Calculated properties

formula; space group; method; remark; result
monoclinic Cu2CdSiSeS3; Cm; DD-r²SCANH with spin-orbit coupling; -; difference between the lowest direct and fundamental band gaps (E_dir − E_g) in DD-r2SCANH 0.00 eV
orthorhombic V20FeSi4C7 (001); Cmm2; r²SCAN; -; γ_surf 2.75 J m-2
monoclinic tristrontium tellurate; P2_1/c; DD-r²SCANH with spin-orbit coupling; -; difference between the lowest direct and fundamental band gaps (E_dir − E_g) in DD-r2SCANH 0.19 eV
triclinic Bi24PdSb7S48 (111); P1; r²SCAN+rVV10; may be polar; γ_surf 0.31 J m-2